DFT results

Q: What does an optimally tuned hybrid with spin-orbit coupling give for Al9 In1 Mg5 Te20 (space group I$\bar{4}$)?
A: The theoretical band gap is 2.99 eV.